First-principles data

| Crystal | Space group | Case | Theory | Remark | Calculated energy gap [eV] | measured |
|---|---|---|---|---|---|---|
| ordered Mg0.5Zn0.5WO4 | No. 3 | +2% biaxial strain in the (001) plane | hybrid DFT (HSE06) | - | 4.31 | - |
| NaLiAl2O4 | C2/m | +1.2% shear strain between [001] and [010] | HSE06@PBE | doubtful: the step to a band edge, which was taken from another method's bands, may not hold here | 7.44 | - |
| YCu2InO4 | No. 12 | - | hybrid DFT (HSE06) | - | 2.53 | - |
| YScN2 | No. 123 | -1% uniaxial strain along [110] | hybrid DFT (HSE06) | doubtful: the step to a band edge, which was taken from another method's bands, may not hold here | 0.91 | - |
| ordered TiS1.5Te0.5 | No. 156 | -2% biaxial strain in the (0001) plane | DFT (LDA) | - | 0.00 | - |
| Al3PAs2 | No. 119 | on the lattice of Ga3PAs2 | DFT (r2SCAN) | - | 1.82 | - |
| HfMoTe4 | Pm | on the lattice of TiMoTe4 | r2SCAN+rVV10 | - | 0.00 | - |
| thiospinel Sc2MnS4 | - | +1.6% uniaxial strain along [001] | DFT (r2SCAN) | - | 1.07 | - |
| ordered TlGaS1.5Se0.5 | No. 156 | - | PBE+D3(BJ) | - | 0.00 | - |
| YGa3N4 | No. 221 | on the lattice of YSc3N4 | DFT (r2SCAN) | - | 0.00 | - |
| ordered Sn0.3125Ge0.6875 | No. 6 | +1.6% biaxial strain in the (001) plane | hybrid DFT (HSE06) | doubtful: the step to a band edge, which was taken from another method's bands, may not hold here | 0.00 | - |
| Nb2TiWO8 | Cm | +0.75% uniaxial strain along [001] | DFT (r2SCAN) | - | 0.00 | - |
| zincblende gallium nitride | No. 216 | - | hybrid DFT (HSE06) | - | 2.79 | band gap = 3.3 eV (zincblende, 0 K) |
| MoCr2Si6 | C222 | - | DFT (PBE) | - | 0.24 | - |
| Li2Sr6SbAsO12 | No. 148 | - | HSE06@PBE | - | 4.90 | - |
| AlBP2 | No. 164 | at 6 GPa | DFT (r2SCAN) | - | 0.00 | - |
| NiCu3 | R-3m | - | DFT (PBE) | - | 0.00 | Cu0.75Ni0.25 (alloy, Fm-3m): band gap = 0 eV (metallic, no gap) |
| Mg2ZnO3 | No. 164 | - | HSE06@PBE | - | 4.68 | - |
| Zr3C2 | No. 194 | on the lattice of Ti3C2 | vdW-DF-C09 | - | 0.00 | - |
| 2H-silicon carbide | - | -0.75% biaxial strain in the (0001) plane | HSE06@PBE | - | 3.11 | unstrained SiC (2H, P63mc): band gap = 3.2 eV |
| Ti8C5 | R-3m | +3% biaxial strain in the (0001) plane | DFT (r2SCAN) | - | 0.00 | - |
| KAlTe2 | I4/mcm | -2% biaxial strain in the (001) plane | PBE0 | - | 2.97 | - |
| Ti2Si3C5 | No. 156 | -1% uniaxial strain along [0001] | DFT (PBE) | - | 1.23 | - |
| Ti3Si3N8 | No. 6 | - | hybrid DFT (HSE06) | - | 2.78 | - |